DFT results

Compound & Space group & System & Functional & Remark & Result \\
\hline
MnFe$_5$Al$_6$ & P4/mmm & +3.38% shear, axes [110] and [001] & LAK & - & net magnetic moment 1.13 μB per atom \\
Co$_9$Cu$_5$ & Amm2 & +2.4% isotropic strain within the (001) plane & DFT-PBEsol & doubtful & energy relative to the unstrained cell 13.29 meV/atom \\
Sr3TaN3 & Cmcm & - & DFT-HSE06 & - & volume 20.1 Å³ per atom \\
HgPb$_3$Se$_2$Te$_2$ & Cmmm & - & DFT-r2SCAN & - & lattice constant a 8.735 Å; lattice constant b 13.01 Å; lattice constant c 4.353 Å; density 8.293 g/cm³; mean distance to the nearest neighbour 3.038 Å; shortest distance from Te to its first shell of neighbours 2.958 Å \\
1T-SiTe$_2$ & P$\bar{3}$m1 & +1.5% axial strain in the [11$\bar{2}$0] direction & rVV10 & - & volume 28.8 Å³ per atom \\
KUCuS$_3$ & Cmcm & +1.5% axial strain in the [001] direction & DFT-HSE06 & - & largest spin moment on one atom 1.877 μB \\
Li2YScSe4 & P2/m & - & DFT (LDA) & doubtful & mean electron effective mass 0.45 electron masses \\
SrMg$_2$NiF$_8$ & P2/m & parallel (FM) spin order & DFT (LDA) & - & largest spin moment on one atom 1.643 μB \\
Nb2Mo2CN3 & P3m1 & -2.4% uniaxial strain along [0001] & DFT-PBEsol & - & density of states within about 0.2 eV of the Fermi level 0.442 states/eV per atom; energy relative to the unstrained cell 11.92 meV/atom; uniaxial stress, positive in tension -15.08 GPa \\
Ti$_2$Rh$_4$Ni$_2$B & I4/mmm & +2% axial strain in the [110] direction & DFT (LDA) & - & density of states within about 0.2 eV of the Fermi level 0.662 states/eV per atom \\
CsBrF2 & R-3m & - & HLE17 & - & computed smallest direct gap 3.844 eV \\
Mo2CoPt2CuAl2 & P-4m2 & - & DFT-r2SCAN & doubtful: a missing or small moment may come from starting with too little spin, or none & density of states within about 0.2 eV of the Fermi level 0.976 states/eV per atom \\